Computed values

At the DFT-PBEsol level, Mg3V2O8 in R-3m shows a static k value of 9.1. Experiment gives Mg3V2O8 (Cmce) a static permittivity of 9.4 (ceramic, microwave frequency). According to r2SCAN+D3(BJ), SrAgO2 in C2/m (remark: doubtful) has a static k value of 17.8. At the DFT-PBEsol level, YAgSe2 in P3m1 shows a static k value of 15.8. At the r2SCAN+D3(BJ) level, TaBiO5 in C2/c shows a static k value of 9.3. At the DFT-r2SCAN level, LaLuV2O8 in I-4m2 (+1% biaxial strain in the (001) plane, other dimensions held) shows a static k value of 13.4. According to DFT-r2SCAN, Cd2Zn4SeS5 in P1 (uniaxial [001] strain of +2%) has a static k value of 9.2. At the DFT-r2SCAN level, Ba2BeN2 in I4/mmm (uniaxial [100] strain of -1.5%) (remark: doubtful) shows a static k value of 33.4. At the DFT-r2SCAN level, Na3MoO3F3 in R3 (-3% biaxial strain parallel to (0001)) shows a static k value of 5.6.